First-principles data

At the r2SCAN+rVV10 with HSE06 band edges level, La-site Zr in orthorhombic AuLaBaTeSe$_{2}$ (Cmcm) (remark: further charges may be stable) shows a luminescence band width at 300 K for capture of a hole by the defect with charge 0 of 0.29 eV.
At the r2SCAN+rVV10 with HSE06 band edges level, In-site Mg in monoclinic Al$_{2}$InSb$_{3}$ (Cc) shows a transition level ε(0/1-) measured from the VBM of 0.03 eV and a transition level ε(0/1-) measured down from the CBM of 1.59 eV.